Simulation summary

| formula | symmetry | system | functional | remark | surface energy γ [J/m²] |
|---|---|---|---|---|---|
| K4HgP2 | R-3m | (11-20) surface, 11.2 Å film | DFT-r2SCAN | doubtful: it includes the strain energy of another functional's geometry | 0.33 |